First-principles data

With r²SCAN+U, we obtain for Mg9Fe3Al8Si12O48 (C2, No. 5) (remark: the magnetic order is undecided) a magnetization M of 0.05 μB per atom.
Calculations on Mg7Ti9N16 (P-42m, No. 111) with r²SCAN+DMFT at 600 K with no U on the anions yield a ∫σ_DMFT(ω)dω/∫σ_band(ω)dω for ħω below 0.5 eV of 91 %, a visible light transmittance of a 10 nm metal film (DMFT) of 62 %, a share of incident solar energy absorbed by a flat surface in DMFT of 70 %, a DMFT-calculated linear absorption coefficient for 5000 nm light of 25.9 per μm, a 5000 nm optical reflectivity within DMFT of 88 % and an energy gap of the paramagnetic phase in the DMFT optical-response calculation of 0.0 eV.
With r²SCAN+U, we obtain for CsNiO2 (P-1) a magnetization M of 0.00 μB per atom.
Calculations on GaRh3O6 (R-3, No. 148) with r²SCAN yield a calculated density of 7.59 g/cm³, a decomposition energy ΔEd (compound minus competing phases) of 38 meV/atom and a cohesive energy Ec of 4.78 eV atom⁻¹.